First-principles data

- tetragonal GeSiW (space group I4mm): rev-vdW-DF2 mean density of states in a window of roughly ±0.4 eV centred on EF 0.210 states/eV per atom
- A15 SnZr3 (space group Pm-3n), point defect Sb_Sn, sublattice concentration 1/8: DFT (r2SCAN) mean density of states in a window of roughly ±0.4 eV centred on EF 1.227 states/eV per atom
- α-iron, point defect Ag_Fe, sublattice concentration 1/32: DFT-PBEsol mean density of states in a window of roughly ±0.4 eV centred on EF 0.988 states/eV per atom, spin polarization P close to the Fermi level 23.42 %, maximum atom-resolved spin moment 2.168 μB
- tetragonal HfN7Ti6 (space group I4/mmm): DFT (r2SCAN) mean density of states in a window of roughly ±0.4 eV centred on EF 0.410 states/eV per atom
- trigonal C2SiTa (space group P3m1), point defect As_C (next to 1 Si and 3 Ta), 6.25% As substitution: DFT-PBEsol mean density of states in a window of roughly ±0.4 eV centred on EF 0.279 states/eV per atom
- cubic Laves phase yttrium dialuminide, point defect V_Al^{0}, calculated in a cell of 24 atoms: WC mean density of states in a window of roughly ±0.4 eV centred on EF 0.628 states/eV per atom
- trigonal NbSeTe (space group P3m1): optB88-vdW mean density of states in a window of roughly ±0.4 eV centred on EF 0.758 states/eV per atom
- cubic molybdenum ditelluride (space group Pa-3): DFT (r2SCAN) mean density of states in a window of roughly ±0.4 eV centred on EF 0.273 states/eV per atom, spin polarization P close to the Fermi level -84.59 %, maximum atom-resolved spin moment 1.915 μB
- Ta3NbC4 (space group Pm-3m): DFT-PBE (remark: doubtful) mean density of states in a window of roughly ±0.4 eV centred on EF 0.325 states/eV per atom
- tetragonal AuPd (space group P4/nmm), point defect Cu_Pd, sublattice concentration 1/16: DFT-PBE (remark: doubtful) mean density of states in a window of roughly ±0.4 eV centred on EF 0.715 states/eV per atom
- hexagonal Mo3NbS8 (space group P-6m2), point defect V_Mo^{0} (site 1 of 2), calculated in a cell of 36 atoms: DFT-PBE mean density of states in a window of roughly ±0.4 eV centred on EF 0.409 states/eV per atom
- trigonal MoS2Se2Ta (space group P3m1), point defect As_S (next to 3 Ta), sublattice concentration 1/8: PBE+D3(BJ) mean density of states in a window of roughly ±0.4 eV centred on EF 0.379 states/eV per atom